Relaxed structures from a DFT study of these cases:
- N on O's site with added F near the interface of amorphous Al2O3 on amorphous InGaZnO4
- N on O's site near the interface of amorphous Al2O3 on amorphous InGaZnO4

They can include metastable forms and reference structures, such as a clean host or a free molecule. Learned potentials proposed many of the starting structures, and made any amorphous part.

A periodic cell (Al52Ga20In20NO157Zn20, charge +5), relaxed in r2SCAN:
270
Lattice="11 0 0 0 11 0 0 0 25.6374" pbc="T T T"
Ga 8.305 3.662 0.213
O 7.531 9.434 0.32
O 0.287 9.863 0.269
In 2.545 3.843 0.462
Zn 6.879 0.219 0.682
Zn 3.538 0.477 0.656
O 5.706 7.138 0.759
Ga 5.763 5.223 1.005
O 8.949 5.266 0.974
In 10.928 6.091 1.006
In 9.409 9.06 1.038
In 3.561 7.457 1.115
O 5.848 3.169 1.18
O 1.401 7.643 1.178
O 9.026 2.574 1.545
O 3.872 5.227 1.491
Zn 10.928 2.807 1.555
O 0.416 0.907 1.741
O 3.144 2.157 1.677
O 3.373 9.794 1.661
Zn 1.485 9.571 1.835
O 0.762 4.433 2.151
O 5.9 0.287 2.493
O 9.748 7.469 2.455
Ga 5.795 2.129 2.625
O 8.838 10.419 2.668
Zn 8.468 5.828 2.753
O 6.4 5.402 2.853
Ga 10.424 0.214 3.115
O 4.197 7.587 3.146
Zn 4.369 4.756 3.331
Ga 2.83 1.966 3.438
Zn 8.889 2.792 3.414
In 4.325 9.855 3.514
O 0.487 9.64 3.553
O 7.149 2.209 3.923
O 4.599 2.809 3.977
O 9.552 4.546 4.049
Ga 0.51 4.739 3.967
O 1.032 6.542 3.982
In 6.136 7.231 3.958
Ga 10.748 7.901 3.952
O 2.984 0.369 4.285
O 1.598 3.037 4.293
In 7.44 10.912 4.269
O 10.038 1.457 4.385
Zn 2.833 7.032 4.505
O 6.052 9.275 4.554
O 8.111 6.91 4.707
O 3.577 5.264 5.043
Zn 1.718 10.056 5.032
O 3.143 8.77 5.291
Ga 5.934 2.507 5.433
Zn 0.003 2.463 5.677
In 8.431 5.095 5.739
O 10.561 8.033 5.768
O 6.289 0.806 5.899
O 8.654 10.217 5.898
O 0.497 4.617 5.964
O 5.623 6.809 5.956
In 2.475 3.823 6.064
O 6.818 3.936 6.249
Zn 5.15 5.056 6.402
In 8.557 8.197 6.505
In 4.794 8.54 6.631
Zn 0.151 6.375 6.685
O 4.318 3.134 6.823
O 0.941 10.505 6.766
O 1.5 2.256 7.076
Zn 2.594 0.62 7.211
O 9.692 2.328 7.206
In 9.91 0.129 7.298
O 9.203 6.175 7.342
O 4.247 10.468 7.342
O 1.621 7.261 7.586
O 6.834 8.775 7.662
In 6.486 10.883 7.727
Ga 0.914 8.935 7.792
O 10.147 8.976 8.407
O 5.084 5.365 8.467
Ga 4.396 2.51 8.561
In 8.039 2.565 8.603
O 8.339 0.314 8.664
O 6.094 1.853 8.669
In 0.233 2.868 8.743
N 6.197 5.795 8.867
O 4.383 8.18 8.856
O 7.098 4.94 8.992
O 3.257 1.088 9.105
Zn 2.686 7.234 9.132
O 2.048 9.525 9.224
Ga 3.901 10.055 9.186
O 10.933 0.847 9.345
Zn 9.173 5.658 9.268
O 9.467 3.754 9.588
In 6.323 8.21 9.736
O 5.666 10.35 9.819
O 1.591 3.889 9.896
Zn 1.579 0.149 10.117
Ga 9.873 8.135 10.059
O 4.298 3.398 10.169
O 10.762 6.545 10.19
O 8.165 7.341 10.179
In 9.347 0.305 10.635
Zn 6.056 1.174 10.616
O 7.89 1.809 10.743
O 2.896 6.439 10.812
Ga 2.676 2.837 11.014
Ga 4.215 5.045 11.021
O 9.88 9.453 11.342
O 5.482 6.284 11.363
In 1.015 5.414 11.478
O 1.939 1.303 11.567
O 3.344 9.452 11.749
In 9.07 3.123 11.808
Zn 7.555 6.515 11.944
Ga 4.2 7.663 11.935
O 5.865 8.63 12.089
O 5.106 1.279 12.25
O 10.918 3.77 12.23
O 3.061 4.204 12.269
O 8.02 4.771 12.402
Zn 4.921 10.393 12.541
O 10.023 1.11 12.567
Ga 0.84 1.238 13.036
O 8.269 7.873 13.218
Ga 9.814 8.945 13.157
O 0.55 8.262 13.319
Ga 2.264 9.149 13.29
O 3.283 7.421 13.466
O 0.786 5.623 13.585
Ga 5.921 2.081 13.668
O 7.775 2.319 13.739
O 5.774 3.91 13.822
Ga 6.675 8.56 13.86
O 1.456 10.759 13.887
Al 7.659 4.214 14.05
Zn 3.894 4.352 13.987
Al 0.068 4.082 14.062
O 6.249 10.331 14.116
O 1.031 2.583 14.21
Al 0.652 7.016 14.595
O 9.503 10.01 14.6
In 9.185 1.096 14.793
O 9.404 3.987 14.767
O 7.374 5.689 15.024
O 3.138 9.326 15.028
Al 3.634 7.598 15.314
O 5.693 7.706 15.254
O 5.31 1.559 15.373
O 4.073 5.784 15.377
O 10.177 7.297 15.502
Al 6.132 0.024 15.74
O 3.099 3.51 15.685
O 1.943 6.885 15.731
Al 1.96 10.489 15.651
Al 5.773 5.834 15.87
Al 1.326 2.55 16.015
O 0.672 4.324 15.972
Al 8.629 6.548 16
Al 2.372 5.163 16.112
Al 9.831 9.031 16.107
O 7.791 0.368 16.246
O 2.248 1.085 16.246
O 10.478 1.963 16.274
O 8.17 8.299 16.326
O 0.484 9.701 16.342
Al 4.587 2.832 16.439
Al 9.745 3.63 16.624
O 5.727 4.182 16.717
O 5.504 9.814 16.83
Al 6.519 8.302 16.974
O 8.04 2.873 17.189
O 8.898 5.21 17.151
O 3.917 7.723 17.288
O 6.612 6.465 17.392
Al 7.252 4.399 17.603
O 2.712 10.229 17.632
Al 7.877 1.231 17.796
O 4.245 2.026 17.93
O 2.487 5.254 17.854
Al 4.158 9.357 17.869
O 1.487 2.63 17.996
Al 2.6 1.108 18.122
Al 0.973 9.626 18.061
O 10.285 3.543 18.447
Al 2.718 6.923 18.357
O 10.15 9.134 18.477
O 6.452 0.614 18.64
O 1.358 8.001 18.575
O 9.324 0.867 18.731
Al 10.874 1.847 18.723
Al 1.139 4.343 18.667
O 6.761 8.568 18.736
O 0.865 0.251 18.813
O 0.101 5.777 18.88
Al 9.434 5.085 19.212
Al 7.197 6.843 19.169
O 7.454 4.782 19.316
O 8.935 6.874 19.333
Al 10.681 7.474 19.275
Al 5.083 1.577 19.472
O 4.537 9.385 19.641
Al 9.461 10.332 19.624
Al 6.367 10.028 19.802
O 3.318 0.927 19.867
O 3.455 6.765 19.95
O 1.903 4.247 20.334
O 5.953 6.436 20.376
O 0.454 1.939 20.458
O 5.955 2.854 20.451
O 7.984 10.242 20.509
Al 0.979 0.205 20.714
Al 6.148 4.664 20.787
Al 4.834 7.801 20.753
O 5.552 0.402 20.883
O 9.765 4.712 20.925
O 2.085 9.775 20.854
Al 3.757 10.524 20.94
O 0.098 7.497 21.003
O 10.45 10.361 21.046
Al 2.951 5.498 21.07
Al 1.33 3.01 21.478
O 6.182 8.836 21.476
O 4.38 4.619 21.679
Al 6.575 1.699 21.792
Al 0.043 5.79 21.806
Al 1.672 8.172 21.765
O 3.61 8.203 22.041
Al 7.606 9.633 22.125
O 8.249 2.326 22.214
O 1.806 6.281 22.157
O 7.194 4.851 22.295
Al 8.876 4.16 22.368
O 0.988 0.474 22.531
O 2.7 2.452 22.52
O 0.433 3.97 22.61
Al 10.614 10.214 22.841
O 3.877 10.921 22.763
Al 4.141 3.384 22.927
O 7.029 0.116 23.041
O 9.063 9.056 22.972
O 5.593 2.385 23.136
O 9.782 5.911 23.098
Al 2.469 0.834 23.302
O 0.792 8.862 23.277
Al 6.595 5.744 23.7
Al 9.271 7.441 23.741
Al 4.143 7.897 23.664
Al 5.364 10.806 23.734
Al 8.634 1.597 23.808
O 5.041 6.437 23.752
O 9.986 0.47 24.189
O 9.324 3.471 24.176
O 7.589 7.14 24.24
Al 0.104 3.871 24.29
O 5.358 9.111 24.293
O 4.066 3.472 24.712
O 2.838 8.022 24.822
O 2.147 0.478 24.966
Al 5.707 2.6 25.011
Al 1.056 8.379 24.999
O 6.685 4.551 25.069
O 7.481 1.908 25.154
O 1.05 5.073 25.172
O 10.287 7.645 25.2
Al 6.534 8.172 25.232
O 5.192 0.77 25.254
O 0.618 2.524 25.328
Al 0.433 0.682 25.475

A periodic cell (Al52Ga20In20NO157Zn20, charge +3), relaxed in r2SCAN:
270
Lattice="11 0 0 0 11 0 0 0 25.6374" pbc="T T T"
Ga 8.285 3.657 0.246
O 7.524 9.463 0.274
O 0.261 9.882 0.259
In 2.502 3.862 0.449
Zn 3.51 0.499 0.642
Zn 6.874 0.228 0.735
O 5.69 7.155 0.722
Ga 5.743 5.251 0.985
O 8.935 5.272 0.971
In 10.905 6.11 1.063
In 3.531 7.473 1.098
O 1.364 7.677 1.149
In 9.379 9.074 1.051
O 5.856 3.143 1.204
O 3.862 5.253 1.401
O 3.099 2.171 1.634
O 8.996 2.597 1.6
Zn 10.908 2.834 1.633
O 3.352 9.796 1.603
O 0.352 0.919 1.73
Zn 1.462 9.61 1.85
O 0.833 4.447 2.146
O 5.904 0.281 2.527
O 9.631 7.482 2.475
Ga 5.817 2.13 2.688
O 8.772 10.426 2.662
O 6.345 5.392 2.835
Zn 8.441 5.755 2.792
Ga 10.356 0.232 3.114
O 4.181 7.633 3.104
Zn 4.343 4.683 3.248
Ga 2.849 1.949 3.408
Zn 8.86 2.829 3.492
In 4.319 9.841 3.47
O 0.454 9.696 3.556
O 1.029 6.71 3.84
Ga 10.703 7.961 3.916
O 7.118 2.19 4.036
O 4.577 2.796 3.957
O 9.486 4.586 4.043
Ga 0.997 4.838 3.959
In 6.014 7.137 4.054
O 2.977 0.324 4.178
O 1.564 2.897 4.287
O 9.979 1.454 4.387
In 7.406 10.878 4.383
O 2.961 5.135 4.494
Zn 2.851 7.101 4.529
O 5.995 9.217 4.605
O 7.87 6.813 4.943
Zn 1.686 10.156 5.083
O 3.113 8.86 5.27
Zn 0.05 2.472 5.611
Ga 5.985 2.466 5.598
O 10.475 7.977 5.71
In 8.543 5.008 5.819
O 4.938 6.632 5.825
O 8.758 10.181 5.846
O 0.592 4.644 5.889
O 6.245 0.713 6.04
In 2.601 3.773 6.034
O 7.16 3.651 6.538
In 8.545 8.193 6.51
Zn 0.154 6.378 6.596
In 4.719 8.608 6.598
O 4.528 3.236 6.664
O 0.958 10.484 6.853
O 1.564 2.254 7.015
Zn 5.29 5.198 7.012
O 9.802 2.283 7.178
In 9.898 0.109 7.331
O 9.245 6.174 7.401
Zn 2.595 0.625 7.498
O 6.744 8.742 7.528
O 1.562 7.263 7.556
O 4.142 10.426 7.709
Ga 0.954 8.929 7.933
In 6.293 10.889 8.012
In 8.012 2.634 8.393
O 10.147 8.994 8.447
N 6.514 5.68 8.497
Ga 4.37 2.91 8.575
O 3.961 4.903 8.594
O 8.272 0.351 8.656
O 5.995 1.937 8.694
In 0.313 2.873 8.694
O 4.296 7.89 8.655
Zn 2.806 6.569 8.782
O 3.068 1.673 9.165
O 7.128 4.849 9.153
Zn 9.412 5.702 9.313
O 1.988 9.628 9.33
O 10.895 0.891 9.381
In 6.321 7.792 9.449
O 9.516 3.79 9.475
Ga 3.846 9.533 9.502
O 1.571 3.955 9.921
O 5.674 9.906 9.958
Zn 1.583 0.281 10.119
Ga 9.882 8.188 10.12
O 8.231 7.294 10.177
O 10.841 6.638 10.299
O 4.618 3.288 10.464
In 9.267 0.383 10.644
Ga 4.187 5.095 10.643
Zn 5.985 1.877 10.719
O 7.906 1.976 10.686
O 2.888 6.529 10.747
Ga 2.748 2.826 10.889
O 5.492 6.332 11.051
O 9.804 9.521 11.385
In 1.151 5.471 11.541
O 1.982 1.352 11.601
O 3.523 9.351 11.582
In 9.101 3.312 11.655
Ga 4.268 7.548 11.92
Zn 7.541 6.626 11.965
O 3.042 4.292 12.137
Zn 5.398 10.225 12.137
O 5.285 1.106 12.284
O 10.887 3.907 12.26
O 7.945 4.826 12.41
O 5.95 8.362 12.38
O 10.022 1.153 12.564
Ga 0.837 1.262 13.01
Ga 9.87 8.972 13.187
Ga 2.385 9.173 13.207
O 8.4 7.818 13.344
O 0.619 8.297 13.312
O 3.292 7.443 13.44
Ga 5.962 1.983 13.723
O 0.897 5.633 13.674
O 7.797 2.332 13.811
O 5.752 3.82 13.848
Zn 3.894 4.355 13.847
O 1.533 10.766 13.807
Al 7.635 4.196 14.04
Ga 6.804 8.526 14.035
Al 0.059 4.129 14.074
O 0.971 2.592 14.214
O 6.481 10.319 14.166
Al 0.722 7.073 14.61
O 9.569 10.014 14.656
In 9.204 1.085 14.779
O 9.403 4.096 14.797
O 7.341 5.662 15.047
O 3.185 9.336 15.005
O 4.075 5.77 15.314
Al 3.668 7.607 15.3
O 5.694 7.681 15.344
O 5.338 1.5 15.424
O 10.248 7.307 15.543
O 3.101 3.497 15.642
Al 1.983 10.494 15.574
O 1.99 6.918 15.772
Al 6.217 10.99 15.763
Al 5.748 5.82 15.894
Al 8.693 6.508 15.905
Al 1.321 2.558 16.004
O 0.683 4.327 16.009
Al 2.396 5.16 16.071
O 2.227 1.076 16.228
Al 9.858 9.025 16.177
O 7.856 0.373 16.302
O 10.467 1.986 16.293
O 8.167 8.243 16.293
O 0.547 9.691 16.313
Al 4.588 2.821 16.406
Al 9.74 3.655 16.627
O 5.706 4.175 16.735
O 5.555 9.798 16.855
Al 6.53 8.25 17.001
O 8.036 2.917 17.214
O 8.904 5.247 17.166
O 3.936 7.728 17.3
O 6.575 6.419 17.454
Al 7.238 4.453 17.607
O 2.754 10.251 17.648
Al 7.888 1.273 17.813
O 2.509 5.251 17.829
O 4.24 2.034 17.918
Al 4.187 9.362 17.862
O 1.497 2.626 17.992
Al 1.023 9.643 18.022
Al 2.613 1.112 18.103
Al 2.715 6.927 18.33
O 10.299 3.56 18.449
O 10.131 9.146 18.382
O 6.461 0.633 18.647
Al 1.146 4.351 18.629
O 1.361 8.021 18.57
Al 10.883 1.857 18.702
O 0.862 0.247 18.797
O 9.329 0.894 18.753
O 6.786 8.555 18.753
O 0.113 5.793 18.856
Al 9.445 5.098 19.201
Al 7.208 6.83 19.196
O 7.466 4.792 19.336
Al 10.69 7.483 19.252
O 8.948 6.888 19.356
Al 5.081 1.587 19.46
O 4.551 9.389 19.638
Al 9.465 10.334 19.591
Al 6.375 10.032 19.795
O 3.319 0.939 19.862
O 3.449 6.768 19.935
O 1.884 4.258 20.32
O 0.455 1.937 20.444
O 5.948 6.436 20.396
O 5.953 2.857 20.452
O 7.995 10.246 20.497
Al 0.982 0.204 20.692
Al 4.831 7.806 20.746
Al 6.144 4.663 20.792
O 2.096 9.782 20.846
O 5.548 0.406 20.876
O 9.773 4.72 20.918
Al 3.764 10.538 20.933
O 0.11 7.507 20.981
O 10.461 10.335 21.011
Al 2.945 5.5 21.054
Al 1.311 3.022 21.469
O 6.185 8.841 21.467
O 4.366 4.609 21.667
Al 6.567 1.699 21.797
Al 0.04 5.805 21.798
Al 1.673 8.181 21.76
O 3.606 8.205 22.032
O 1.803 6.282 22.148
Al 7.602 9.644 22.116
O 8.244 2.332 22.208
O 7.19 4.852 22.297
Al 8.875 4.171 22.363
O 0.978 0.471 22.506
O 2.684 2.46 22.506
O 0.415 3.969 22.618
Al 10.608 10.22 22.824
O 3.868 10.936 22.761
Al 4.131 3.382 22.928
O 7.01 0.121 23.026
O 9.057 9.065 22.96
O 5.587 2.389 23.139
O 9.773 5.932 23.081
Al 2.449 0.843 23.29
O 0.777 8.864 23.269
Al 6.582 5.743 23.701
O 5.023 6.422 23.714
Al 9.258 7.453 23.745
Al 4.13 7.886 23.657
Al 5.354 10.81 23.739
Al 8.634 1.629 23.813
O 9.979 0.493 24.165
O 9.295 3.491 24.173
O 7.571 7.148 24.223
Al 0.07 3.899 24.304
O 5.341 9.108 24.271
O 4.044 3.457 24.709
O 2.814 8.015 24.797
O 2.111 0.513 24.951
Al 5.691 2.596 25.032
Al 1.027 8.386 25.004
O 6.662 4.551 25.073
O 7.479 1.914 25.16
O 1.001 5.114 25.173
O 10.255 7.658 25.207
Al 6.527 8.192 25.22
O 5.188 0.766 25.259
O 0.568 2.558 25.353
Al 0.402 0.71 25.486

A periodic cell (Al52Ga20In20NO157Zn20, charge +5), relaxed in r2SCAN:
270
Lattice="11 0 0 0 11 0 0 0 25.6374" pbc="T T T"
Ga 8.299 3.657 0.215
O 7.525 9.425 0.318
O 0.273 9.859 0.271
In 2.534 3.844 0.448
Zn 3.52 0.488 0.624
Zn 6.87 0.211 0.668
O 5.703 7.133 0.76
Ga 5.758 5.217 1.003
O 8.945 5.265 0.969
In 10.925 6.086 1.01
In 9.398 9.043 1.049
In 3.55 7.447 1.095
O 5.847 3.153 1.189
O 1.393 7.639 1.176
O 3.868 5.221 1.488
O 8.999 2.582 1.569
Zn 10.906 2.807 1.56
O 3.356 9.781 1.589
O 0.388 0.904 1.736
O 3.121 2.163 1.651
Zn 1.473 9.567 1.839
O 0.748 4.429 2.164
O 5.888 0.27 2.478
O 9.751 7.455 2.477
Ga 5.804 2.11 2.634
O 8.818 10.391 2.689
O 6.403 5.389 2.846
Zn 8.472 5.812 2.754
Ga 10.408 0.193 3.108
O 4.198 7.608 3.125
Zn 4.354 4.73 3.324
Ga 2.816 1.971 3.412
Zn 8.872 2.78 3.442
In 4.316 9.871 3.422
O 0.49 9.639 3.568
In 6.125 7.216 3.932
O 7.141 2.139 3.968
O 4.592 2.789 3.967
Ga 0.512 4.732 3.987
O 1.051 6.534 3.996
Ga 10.769 7.894 3.967
O 9.55 4.54 4.058
O 2.971 0.353 4.197
O 1.581 3.017 4.297
In 7.442 10.911 4.316
O 10.019 1.431 4.381
Zn 2.856 7.041 4.519
O 6.019 9.291 4.553
O 8.073 6.907 4.732
O 3.562 5.248 5.026
Zn 1.718 10.123 5.061
O 3.135 8.819 5.246
Ga 5.894 2.484 5.464
Zn 0.038 2.36 5.679
In 8.44 5.086 5.748
O 10.56 7.992 5.783
O 5.537 6.882 5.926
O 8.657 10.18 5.917
O 6.178 0.756 5.952
O 0.509 4.61 5.993
In 2.473 3.789 6.067
O 6.785 3.964 6.179
Zn 5.147 5.108 6.385
In 4.862 8.729 6.442
In 8.547 8.17 6.52
Zn 0.194 6.376 6.71
O 4.343 3.175 6.802
O 0.96 10.446 6.823
O 1.513 2.195 7.073
O 9.709 2.251 7.201
In 9.917 0.037 7.36
O 9.195 6.172 7.351
Zn 2.544 0.533 7.514
O 1.736 7.223 7.623
O 6.761 8.785 7.692
O 4.173 10.303 7.662
In 6.378 10.913 7.846
Ga 1 8.881 7.882
O 4.868 5.641 8.403
O 10.203 8.921 8.437
Ga 4.447 2.633 8.548
O 6.126 1.921 8.646
In 8.097 2.491 8.6
O 8.309 0.242 8.692
In 0.237 2.855 8.724
O 6.867 5.072 8.867
N 6.017 5.96 8.898
Zn 2.951 6.905 9.027
O 3.261 1.331 9.228
Zn 9.135 5.66 9.273
O 2.014 9.616 9.283
O 10.863 0.851 9.368
O 9.441 3.769 9.549
Ga 3.868 9.934 9.63
O 4.375 8.117 9.692
O 1.64 3.84 9.834
In 6.455 8.343 9.818
O 5.704 10.455 9.918
Ga 9.934 8.085 10.098
Zn 1.435 0.115 10.231
O 4.457 3.458 10.187
O 10.78 6.481 10.184
O 8.205 7.308 10.19
Zn 6.013 1.325 10.644
In 9.29 0.275 10.677
O 7.889 1.823 10.74
O 2.907 6.266 10.814
Ga 2.784 2.719 10.851
Ga 4.276 4.975 11.223
O 9.884 9.435 11.348
In 1.062 5.322 11.44
O 1.889 1.322 11.561
O 5.517 6.211 11.574
Ga 4.231 7.694 11.723
O 3.374 9.669 11.671
In 9.081 3.112 11.815
Zn 7.51 6.486 11.979
O 5.901 8.664 12.069
O 10.929 3.735 12.232
O 5.093 1.328 12.289
O 3.062 4.02 12.279
O 8.049 4.754 12.409
O 10.008 1.099 12.582
Zn 4.987 10.431 12.573
Ga 0.835 1.285 13.039
O 8.277 7.863 13.218
Ga 9.822 8.938 13.175
Ga 2.3 9.218 13.236
O 3.339 7.571 13.322
O 0.577 8.299 13.281
O 0.8 5.627 13.546
Ga 5.936 2.093 13.704
O 7.789 2.319 13.76
O 5.784 3.917 13.835
Ga 6.675 8.556 13.839
O 1.459 10.79 13.873
Zn 3.872 4.26 13.992
Al 0.074 4.102 14.065
Al 7.67 4.213 14.054
O 6.282 10.338 14.125
O 1.014 2.597 14.238
Al 0.669 7.037 14.534
O 9.504 10.005 14.616
In 9.202 1.089 14.807
O 9.411 4.012 14.775
O 7.377 5.695 15.015
O 3.163 9.364 15.001
Al 3.655 7.626 15.226
O 5.694 7.713 15.234
O 4.069 5.798 15.287
O 5.316 1.558 15.399
O 10.198 7.308 15.462
Al 1.967 10.505 15.63
O 3.1 3.52 15.703
O 1.971 6.918 15.653
Al 6.149 0.025 15.751
Al 5.76 5.839 15.835
Al 1.325 2.571 16.031
O 0.682 4.353 15.966
Al 8.655 6.548 15.96
Al 2.378 5.197 16.08
Al 9.845 9.028 16.125
O 2.242 1.096 16.248
O 7.802 0.379 16.258
O 10.473 1.98 16.297
O 8.184 8.28 16.327
O 0.502 9.707 16.327
Al 4.585 2.838 16.453
Al 9.731 3.645 16.627
O 5.709 4.199 16.705
O 5.52 9.808 16.825
Al 6.527 8.29 16.966
O 8.898 5.234 17.144
O 8.023 2.901 17.188
O 3.919 7.727 17.262
O 6.588 6.458 17.387
Al 7.236 4.441 17.589
O 2.725 10.241 17.63
Al 7.871 1.257 17.799
O 2.482 5.282 17.826
O 4.237 2.039 17.942
Al 4.165 9.356 17.851
O 1.488 2.647 17.994
Al 0.987 9.637 18.044
Al 2.598 1.114 18.121
Al 2.728 6.942 18.344
O 10.28 3.559 18.442
O 10.146 9.144 18.44
O 6.445 0.626 18.635
Al 1.14 4.363 18.648
O 1.358 8.011 18.562
O 9.318 0.883 18.731
Al 10.869 1.86 18.708
O 6.76 8.568 18.73
O 0.863 0.26 18.798
O 0.097 5.79 18.87
Al 9.431 5.097 19.206
Al 7.195 6.846 19.165
O 7.449 4.798 19.309
O 8.933 6.887 19.334
Al 10.68 7.484 19.263
Al 5.077 1.583 19.475
O 4.537 9.39 19.63
Al 9.457 10.338 19.604
Al 6.364 10.034 19.79
O 3.31 0.933 19.87
O 3.456 6.771 19.939
O 1.899 4.258 20.32
O 0.449 1.944 20.445
O 5.953 2.862 20.449
O 5.951 6.443 20.379
O 7.982 10.244 20.495
Al 0.975 0.21 20.698
Al 4.832 7.809 20.744
Al 6.146 4.672 20.783
O 2.081 9.777 20.844
O 5.55 0.407 20.879
O 9.761 4.72 20.919
Al 3.751 10.525 20.931
O 0.097 7.505 20.992
O 10.448 10.356 21.025
Al 2.949 5.505 21.06
Al 1.324 3.019 21.464
O 6.176 8.846 21.471
O 4.375 4.625 21.675
Al 6.571 1.706 21.786
Al 0.038 5.798 21.796
Al 1.667 8.176 21.758
O 3.606 8.204 22.033
O 1.801 6.285 22.148
Al 7.604 9.636 22.112
O 8.246 2.328 22.207
O 7.191 4.852 22.293
Al 8.874 4.162 22.362
O 0.978 0.475 22.514
O 2.692 2.458 22.511
O 0.424 3.969 22.604
Al 10.608 10.214 22.825
O 3.868 10.924 22.756
Al 4.137 3.386 22.921
O 7.028 0.118 23.036
O 9.058 9.055 22.962
O 5.59 2.389 23.132
O 9.781 5.915 23.093
Al 2.456 0.837 23.286
O 0.783 8.864 23.272
Al 6.59 5.74 23.699
Al 9.265 7.443 23.737
Al 4.135 7.894 23.656
Al 5.358 10.803 23.722
Al 8.624 1.592 23.799
O 5.038 6.438 23.758
O 9.978 0.469 24.178
O 9.312 3.475 24.173
O 7.584 7.135 24.237
Al 0.092 3.872 24.285
O 5.348 9.11 24.289
O 4.061 3.471 24.707
O 2.822 8.005 24.807
O 2.124 0.484 24.948
Al 5.703 2.599 25.008
Al 1.043 8.378 24.994
O 6.675 4.543 25.071
O 5.187 0.769 25.242
O 7.478 1.904 25.153
O 1.042 5.071 25.17
O 10.277 7.641 25.202
Al 6.525 8.167 25.225
O 0.592 2.526 25.332
Al 0.414 0.68 25.469
